crystal, space group, system, theory, remark, result
diamond cubic Si, #227, "N_{i}–Sn_{Si} pair, net magnetization 0 μB (q = +1), 1 μB (q = 0)", DD-r²SCAN, such values missed their lab check, "structural relaxation energy of the q = +1 state from the atomic positions of the q = 0 state 0.11 eV; SHR in charge state +1, from the geometry of charge state 0 5.4; effective harmonic phonon energy of the q = +1 potential energy curve in the +1/0 configuration coordinate diagram 20 meV; structural relaxation energy of the q = 0 state from the atomic positions of the q = +1 state 0.11 eV; SHR in charge state 0, from the geometry of charge state +1 5.4; effective harmonic phonon energy of the q = 0 potential energy curve in the +1/0 configuration coordinate diagram 20 meV"
an α-In2Se3-type monolayer of AlGaSSe2 (Se-Al-S-Ga-Se from the bottom), -, "relaxed from a polar start, fourfold metal below and sixfold above", GGA-PBEsol, not checked against measurements; another form is lower than the polar one, valence-band maximum (VBM) vs. vacuum above the slab -6.215 eV; conduction band minimum relative to the top vacuum level -4.922 eV